First-principles data

Calculations on Al$_{4}$NAs$_{2}$Sb [Pmm2] with PET-OMAD-S (machine-learned potential) (remark: without LO-TO splitting) yield a highest optical phonon frequency at Γ of 444 cm^-1.